Task: estimate the GGA-PBEsol result for tetragonal ZnFe2Ti (P4/mmm) (remark: doubtful).
Answer: formation energy from the elements -0.1 eV atom⁻¹

Task: estimate the HSE result for cubic CO (F-43m) (remark: doubtful: it includes the strain energy of another functional's geometry).
Answer: formation energy from the elements 2.7 eV atom⁻¹

Task: estimate the r²SCAN result for orthorhombic LiGe2As3 (Imm2).
Answer: formation energy from the elements -0.2 eV atom⁻¹

Q: What does DFT-LDA give for tetragonal TaCs3S4 (I-42m)?
A: The formation energy from the elements is -1.4 eV atom⁻¹.

Task: estimate the r²SCAN result for CdAlInS2Te2 (C2).
Answer: formation energy from the elements -0.7 eV atom⁻¹

Task: estimate the GGA-PBEsol result for tetragonal ZnNi2Ti3 (P4/mmm).
Answer: formation energy from the elements -0.3 eV atom⁻¹

Q: What does MACE-MPA-0 (machine-learned potential) give for Sc2TiO3 (P-3m1)?
A: The formation energy from the elements is -2.9 eV atom⁻¹.

Q: What does rMS-RPBEl give for tetragonal YMg4La3 (P4/mmm) (remark: doubtful: it includes the strain energy of another functional's geometry)?
A: The formation energy from the elements is -0.1 eV atom⁻¹.

Task: estimate the r²SCAN result for ZnSiO3 (R32).
Answer: formation energy from the elements -2.3 eV atom⁻¹
Experimentally, ZnSiO3 (phase not stated) has a formation enthalpy of -1260 kJ/mol (298 K).

Task: estimate the LAK result for tetragonal PbAgCs2Br5Cl (I4mm) (remark: doubtful: it includes the strain energy of another functional's geometry).
Answer: formation energy from the elements -1.5 eV atom⁻¹

Q: What does rSCAN give for rhombohedral Al3BP4 (R3m) (remark: doubtful: it includes the strain energy of another functional's geometry)?
A: The formation energy from the elements is -0.5 eV atom⁻¹.

Q: What does HSE give for Nb6MoOs (Pmmm) (remark: doubtful: it includes the strain energy of another functional's geometry)?
A: The formation energy from the elements is -0.2 eV atom⁻¹.

Task: estimate the mBEEF result for 1T-Lu2CCl2 (remark: doubtful: it includes the strain energy of another functional's geometry).
Answer: formation energy from the elements -1.7 eV atom⁻¹

Task: estimate the DFT-LDA result for triclinic CuLiMgGeSTe3 (P1).
Answer: formation energy from the elements -0.5 eV atom⁻¹

Q: What does rev-vdW-DF2 give for Cr2SSe2 (R-3m)?
A: The formation energy from the elements is -0.5 eV atom⁻¹.

Q: What does SevenNet-l3i5 (machine-learned potential) give for rhombohedral Al3CuCo4 (R-3m)?
A: The formation energy from the elements is -0.4 eV atom⁻¹.